Computed values

Fe5Co4Si3 (Imm2) | HSE06 | energy of formation: -0.37 eV per atom
tetragonal LaFeSi (P4/nmm) | MACE-MPA-0 (machine-learned potential) | energy of formation: -0.59 eV per atom
orthorhombic GeCPb6 (Cmm2) | PET-MAD-S 1.6 (machine-learned potential) | energy of formation: 0.43 eV per atom
LaRuCoSi2 (I-4m2) | PET-OMat-S (machine-learned potential) | energy of formation: -0.80 eV per atom